DFT results

| Formula | Space group | System | lab value | Method | Result |
|---|---|---|---|---|---|
| paramontroseite VO2 | - | - | - | r2SCAN+U | maximum atomic magnetic moment μ_max 0.80 Bohr magnetons; saturation magnetization 0.36 T; magnetic energy difference ΔE = E_other − E_FM (lowest-energy other order) 8 meV per magnetic atom |
| Ba4Zr3TiO12 | I4mm | - | - | HSE06, of the electrons alone, at long wavelengths | birefringence δ 0.012; n 2.110 |
| RbB2AsO6 | Pna21 | - | - | r2SCAN | enthalpy of formation -2.12 eV atom⁻¹ |
| TiNbMn2Ni4Sb4 | I-4 | - | - | phonons alone in PBEsol, with the spins held in order, at 300 K | ρ_ph(300 K) 59.84 micro-ohm cm; electronic mean free path ℓ (300 K, phonon scattering only) 5.6 nm |
| Rb3ReO5 | P-421m | (101) surface | - | r2SCAN | ionization potential 3.74 eV |
| Ba2C12HF | P-6m2 | - | - | r2SCAN | mass per unit volume 3.99 g/cm3; formation energy ΔE_cp relative to the most competing phases 5 meV atom⁻¹ |
| IrPtSb3 | R-3 | (01-15) surface | - | r2SCAN | surface energy γ 0.90 J/m^2 |
| Ni3O4 | Cmmm | - | - | r2SCAN+U | mass per unit volume 5.75 g/cm3 |
| LaNb4O6 | P4/mmm | - | - | r2SCAN | mass per unit volume 7.20 g/cm3; formation energy ΔE_cp relative to the most competing phases 81 meV atom⁻¹; cohesive energy per atom 6.89 eV atom⁻¹; density of states at the Fermi energy 0.38 per eV per atom |
| ScPtSn | F-43m | - | - | isotropic Eliashberg theory in r2SCAN | T_c (isotropic Migdal–Eliashberg) 0.5 K |
| Ba3La2Ge2Se4 | R-3m | - | - | r2SCAN+rVV10 | hyperbolic window width ΔE 0.00 eV; CIELAB chroma 9; lightness index L* 53; color coordinate a* 8; b* value -3; plasma energy (minimum over polarisation directions) 0.07 eV |
| TlLaTeSe | F-43m | - | - | r2SCAN | mass per unit volume 6.50 g/cm3; formation energy ΔE_cp relative to the most competing phases 18 meV atom⁻¹; cohesive energy per atom 4.21 eV atom⁻¹ |
| Ti3Ta3N7 | R3 | - | - | PBEsol | rigidity modulus 175 GPa; Young modulus 436 GPa |
| WRe | P4/nmm | (212) surface | - | PBEsol | surface energy γ 3.48 J/m^2 |
| Sc4O2S3 | P63/mmc | - | - | r2SCAN | middle principal plasma frequency normalised by the highest 1; α_sol (flat surface) 64 %; Q_LSP (−ε′/ε″) at 1064 nm 0.44; reflectance at 1064 nm 60 %; polarization contrast in reflectance at 1064 nm 31 points |
| Pt4AsTe2 | R3m | (0001) surface | - | r2SCAN+D4 | workfunction 4.52 eV |
| NaLiTe | P4/nmm | (112) surface | - | r2SCAN+rVV10 | surface energy γ 0.40 J/m^2 |
| cotunnite-type CaF2 | - | - | CaF2 (fluorite, Fm-3m): smallest direct gap = 11.7 eV (single crystal, Γ15-Γ1 interband transition, above exciton peak, reflection spectra) | HSE06 | calculated minimum direct band gap 10.02 eV |
| TaGaAl2 | I4/mmm | - | - | PBEsol | volume per atom 15.5 Å³ per atom |
| LiNi2Al4 | R-3m | - | - | PBEsol | volume per atom 13.4 Å³ per atom |
| YZr4N6 | Cmcm | - | - | r2SCAN, quasi-harmonic to first order | α_V/3 at 300 K (r2SCAN) 6.7 10⁻⁶/K; r2SCAN average linear TEC in the range 300–1000 K 7.8 10⁻⁶/K; Grüneisen γ (300 K, r²SCAN) 1.68; isochoric temperature derivative of pressure at 300 K from r2SCAN 4.22 MPa/K |
| Rh2WO6 | P312 | - | - | r2SCAN+U | compression modulus 236 GPa |
| Cu4MgNb2Te8 | I-4m2 | temperature: 600, bands: hse06, carriers: holes, doping: 19 | - | r2SCAN's bands fitted to HSE06's (with spin-orbit coupling) | HSE06 band gap of the underlying bands, including spin–orbit coupling 1.40 eV |
| LiPN2 | I-42d | - | - | r2SCAN | rigidity modulus 107 GPa; Young modulus 258 GPa |